Simulation summary

| crystal | symmetry | functional | remark | formation energy [eV/atom] |
|---|---|---|---|---|
| IrPtGeSi | Pmn21 | PET-OMat-S (machine-learned potential) | - | -0.56 |
| rhombohedral MnZn3 | R-3m | DFT-LDA | not the ground state; doubtful | 0.11 |
| trigonal LiAu2 | P-3m1 | r2SCAN meta-GGA | - | -0.34 |
| trigonal BiGa2N3 | P3m1 | MACE-MPA-0+D3(BJ) (machine-learned potential) | - | -0.14 |
| orthorhombic PbSrTi2O6 | Amm2 | TPSS | doubtful: it includes the strain energy of another functional's geometry | -2.77 |
| monoclinic Sn4Ge2Se3Te3 | P2/m | PET-MAD-S 1.6 (machine-learned potential) | - | -0.22 |
| Cu2V2O7 | C2/m | DFT (PBE) | - | -1.71 |
| trigonal CoPt2Ni2Si4 | P3m1 | RPBE | - | -0.30 |